Computed values

formula	symmetry	system	theory	remark	result
ZrO2	Pca21	electrons	PBEsol on HSE06 bands with spin–orbit coupling	-	transport effective mass along the a axis at 300 K 3.8 mₑ; conductivity effective mass along b at 300 K 3.3 mₑ; c-axis conductivity mass at 300 K 1.5 mₑ
Ta3N5	Cmcm	electrons	PBEsol on HSE06 bands	Along at least one direction, the mobility isn't converged; The power factor isn't converged with the carriers' mesh of wavevectors	transport effective mass along the a axis at 300 K 0.21 mₑ; conductivity effective mass along b at 300 K 3.8 mₑ; c-axis conductivity mass at 300 K 0.84 mₑ
O4 V1 Y1	I4$_{1}$/amd, no. 141	mobile electrons	PBEsol on HSE06 bands	-	transport effective mass along the a axis at 300 K 1.3 mₑ; c-axis conductivity mass at 300 K 0.93 mₑ
wurtzite ZnSe	P63mc	electrons	PBEsol on HSE06 bands	-	transport effective mass along the a axis at 300 K 0.15 mₑ; c-axis conductivity mass at 300 K 0.13 mₑ